Simulation summary

scission of surface-bound SiIOCH(CH3)2 into surface-bound CH3CH(CH3)O and SiI on the Si/Ti termination of Ti5Si3(0001); optB88-vdW//rev-vdW-DF2 (remark: the same calculation in rev-vdW-DF2 missed its lab check; the program warned about an electronic state; the barrier may be too low, as DFT didn't follow the whole path); activation energy from the adsorbed reactant 0.53 eV
h-BN [P63/mmc], B on N's site next to C on N's site, at the measured lattice, charge 0, spin 1/2, about C1 symmetry; DD-PBE0 on HSE06 geometries; sum of B atomic spin populations 0.79 electrons; sum of C atomic spin populations 0.07 electrons; sum of N atomic spin populations 0.13 electrons
bare 2×2 adatom–rest-atom reconstructed (111) face of Si, C atom (in C2H4O2; bonded to 3 H and C) of reacted acetic acid (inserted into a surface Si-Si bond), θ = 0.65 nm⁻²; HSE06 ΔSCF on r2SCAN+rVV10 geometries (remark: not checked against measurements; the real surface's full reconstruction is left out; other products may be lower); C 1s core-level shift (CLS) from the line of C with bonds to 3 H and to C in gas-phase AcOH -2.67 eV
rock salt GaN with Fe on 8.33% of the cation sites, stress-free, one quasi-random Ga44Fe4N48 cell; r²SCAN (remark: not checked against measurements; an electronic state is unsure); lattice parameter a 4.224 Å
bare (111) slab of bixbyite-phase In2O3, C atom (bonded to 2 H, N and C; C-N 1.46 Å, C-C 1.53 Å; one of 3 alike) of intact adsorbed Hf(NEtMe)4, θ = 0.56 nm⁻²; r2SCAN on r2SCAN+rVV10 geometries; Bader charge on C in the ground state 0.46 e; Bader charge of C with the core hole (hole charge included) -0.71 e; gain in QTAIM electron population of the adsorbate due to the core hole (exaggerates the charge transfer) 0.16; CLS_max − CLS_min for C 1s over like atoms (initial state) 0.34 eV
β-Si3N4(0001) with 6.0 NH2 and 6.0 NH per nm², band of the bend of NH bonded to two Si (one mode per cell) at the reacting site after the step N-H* + SiPh(OMe)3 → N-SiPh(OMe)2* + MeOH, 1.5 nm² cell; r2SCAN+rVV10 (remark: such values missed their lab check in r2SCAN+rVV10; the product may have lower forms); vibrational frequency in the harmonic approximation 1237 1/cm
Si2N2O [Cmc21, orthorhombic], complex formed by substitutional P on the Si site and substitutional Al on the Si site (P_Si–Al_Si), charge -1, spin 1/2, about C1 symmetry, nucleus: Si with 1 O at 1.62 Å and 3 N at 1.71 to 1.73 Å, 2.98 Å from the atom with the most spin; DD-PBE0 on HSE06 geometries (remark: this charge is never the stable one); Voronoi spin population of the atom 0.007 electrons
bare Mo(110), N atom (in C3H11AlN; bonded to 3 C and Al) of reacted AlH3(NMe3) (split into C3H11AlN (on Mo) and H (on Mo)), coverage 0.89 per nm²; RPBE ΔSCF on r2SCAN+rVV10 geometries (remark: its lab check passed, but had no case like this; other products may be lower; the hole is probably overscreened in this small cell); N 1s core-level binding energy relative to EF (calibrated against one experimental peak) 402.11 eV
gaseous GeEt4, name: tetraethylgermane; binary-encounter-Bethe (BEB) theory on G0W0 levels//ωB97X-D3(BJ) (remark: this method missed its lab check); σ_max (total electron-impact ionization) 28.7 Å²
interstitial oxygen near the interface between amorphous HfO2 and the underlying amorphous InGaZn4O7, a-HfO2 side, 2.4 Å from interface 1, nearest neighbors 3 Hf and 1 O (q = +2), 4 Hf (q = -2); HSE06 (remark: one site in one model; its depth differs with its charge; this method missed its lab check); isotropic part of the 17O hyperfine tensor at the atom with the largest spin, charge state +1 -60.0 MHz
SiH(CH3)3 coadsorbed with acac on Ru(0001) (acac preadsorbed at 2.5 nm⁻²), 1.59 nm² cell, acac: acetylacetonate; RPBE//rev-vdW-DF2 (remark: the same calculation in rev-vdW-DF2 missed its lab check on clean surfaces; it may split as it lands; the clean surface's cell may differ in width); E_ads − E_ads(clean surface), positive if weaker -0.28 eV
gas-phase insertion NbH3Cp2 + SiCl2 → NbH2(SiHCl2)Cp2; ωB97M-V//ωB97X-D3(BJ); transmission coefficient κ (Eckart tunneling, highest TS, 100 °C) 1; transmission coefficient κ (Eckart tunneling, highest TS, 200 °C) 1; transmission coefficient κ (Eckart tunneling, highest TS, 300 °C) 1; transmission coefficient κ (Eckart tunneling, highest TS, 400 °C) 1
α-AlF3(01-12) at the hexacoordinated surface site, reaction Al(acac)2* + F* → Al vacancy + AlF(acac)2(g) at a top Al atom (originally bonded to 6 F), 1.92 nm² slab cell; ωB97M-V//r2SCAN+rVV10 (remark: not checked against measurements; a state may be metastable); ΔE_des of the etch product 5.93 eV
amorphous In-Ga-Zn oxide (In:Ga:Zn = 3:2:1), O atom (bonded to 2 In and 2 Ga; 2.76 Å from the defect) at an O vacancy holding two H (charge 0; as two H on metals; the missing O was bonded to 2 In and 2 Ga; nearest metals Ga at 1.6 Å, Ga at 1.9 Å, In at 2.9 Å, In at 3.4 Å and In at 3.5 Å); HSE06 on r2SCAN geometries (remark: such values missed their lab check; a learned potential made the glass; includes a lasting rearrangement of the glass; the sign means little, as η is near 1); C_Q (e²qQ/h) of ¹⁷O 3.20 MHz
Ti2N [P42/mnm, tetragonal], He at a vacancy trap on the Ti sublattice, He coordinated by 3 N; r2SCAN+rVV10 on rescaled r2SCAN geometries (remark: not checked against measurements); interstitial He–vacancy binding energy without zero-point correction (positive = attractive) 1.92 eV; zero-point-corrected vacancy binding energy E_bind of interstitial He (ZPE from r2SCAN, positive when binding is favorable) 1.90 eV
Zr at the Σ3 (112)[1-10] symmetric tilt grain boundary in fcc Rh, one solute atom per 0.71 nm²; r²SCAN (remark: only its sign was checked against measurements); Rice-Wang strengthening energy per solute atom (positive = strengthening, negative = embrittling), solute in its most stable site on either fracture surface -0.17 eV; change in work of separation per area, solute in the most favourable surface site on either side of the fracture -0.04 J m-2
MoSi2 [I4/mmm], dissolved Pd, rich limits set by the pure elements or spontaneous vacancies, ignoring other compounds; RPBE on r2SCAN geometries (remark: not checked against measurements; may not be converged with the cell's size; this route is in doubt); activation energy for interstitial diffusion at equilibrium under Mo-rich conditions, referenced to the most stable site 5.40 eV; activation energy for interstitial diffusion at equilibrium under Si-rich conditions, referenced to the most stable site 6.05 eV
NiSi [Pnma], free-standing 1.28 nm thick (100) film, 20 atomic layers, both faces Si-terminated and cut 0.87 Å above the next Ni layer, with 5.4 Cl atoms/nm² adsorbed in an ordered layer on the top face; r²SCAN (remark: this method missed its lab check on elements' work functions); average work function of the top and bottom surfaces 4.72 eV
WCl5 adsorbate on the clean (110) face of rutile-structured SnO2, coverage 0.78 per nm², reacted: split into WCl4 (on O and Sn) and Cl (on Sn), 1 W-Cl bond opened; rev-vdW-DF2//r2SCAN+rVV10 (remark: not checked against measurements; electrons probably enter the slab's conduction band, so it's sensitive to the cell and method; depends on the slab's thickness; other products may be lower); reactive adsorption energy from the gas (negative if exothermic) -3.23 eV
aqueous-phase hydrolysis of the Si-N linkage by H3O⁺ in the SiF3-NHSi(CH3)3 cluster representing SiCN, associative alternative to the lowest reaction path identified, at 1 M etchant with 3 more explicit waters; r2SCAN-D4/SMD//B3LYP-D4 (remark: this method missed its lab check; probably too high, as the hydronium must stay beside the bond; ωB97M-V's Si-N barriers are far below those from measured etch rates); Gibbs free energy of activation ΔG‡ at 25 °C for the greatest climb from the reactants or any previously reached minimum 55.4 kJ/mol
OH-terminated α-cristobalite SiO2(101) with 4.9 OH nm⁻² as single silanols, reaction O-Sc(C5H5)2* + H2O → O-Sc(C5H5)(OH)* + CpH (co-reactant's ligand exchange; following O-H* + ScCp3 → O-Sc(C5H5)2* + CpH; the grafted Sc is bonded to one O and one OH of the surface), A_cell = 1.63 nm²; r2SCAN+rVV10; vibrational zero-point contribution to the energy barrier from the adsorbed state -0.16 eV; ΔE_ZPE of the TS, referenced to infinitely separated reactants -0.07 eV; ΔE_ZPE of reaction, separated products minus separated reactants 0.00 eV
beta-Ga2O3 [C2/m], In on Ga's site next to Zn on Ga's site, charge 0, spin 1/2, on the Ga site with 4 O at a mean 1.84 Å and the Ga site with 6 O at a mean 2.00 Å, about Cs symmetry, nucleus: Ga with 6 O at 1.88 to 2.10 Å, 4.35 Å from the atom with the most spin, mean of 2 alike; r2SCAN on HSE06 geometries (remark: the sign means little, as η is near 1); ⁶⁹Ga nuclear quadrupole coupling eQV_zz/h -16.5 MHz
a-In-Ga-O (cation ratio In:Ga = 2:1), O atom (bonded to 3 In and 1 Ga at 2.06 to 2.26 Å), no defects, quench #5; r²SCAN (remark: such values missed their lab check; a learned potential made the glass); C_Q (e²qQ/h) of ¹⁷O -1.67 MHz; electric-field-gradient (EFG) asymmetry η 0.21
GaP, substitutional Pd on the Ga site (Pd_Ga), total magnetization (μB): 2 for q = -1, 1 for q = -2; HSE06 (remark: the spin is unsure); generalized coordinate change ΔQ, charge states -1/-2 2.37 amu^½ Å; peak atomic displacement for the -1/-2 charge-state pair 0.10 Å